{"compound": "reaction MoH2Cp2* → MoHCp2* + H* on Mo(110) precovered with 11.4 NH per nm²", "system": "slab cell with a surface area of 1.75 nm²", "method": "optB88-vdW//rev-vdW-DF2", "remark": "the same calculation in rev-vdW-DF2 missed its lab check on clean surfaces' barriers; it binds differently on the clean surface", "transition-state energy relative to that on the clean surface, both referenced to the gas phase [eV]": 4.91}
{"compound": "reaction Ru(CH2CHCHCH2)(PhEt)* → Ru(CH2CHCHCH2)* + PhEt* on Ru(0001) precovered with 3.8 NH per nm²", "system": "1.59 nm² cell, PhEt: ethylbenzene", "method": "r²SCAN+rVV10//rev-vdW-DF2", "remark": "the same calculation in rev-vdW-DF2 missed its lab check on clean surfaces' barriers; the clean surface was searched harder than the layer; the top lies below the separated reactants or products", "transition-state energy relative to that on the clean surface, both referenced to the gas phase [eV]": 1.30}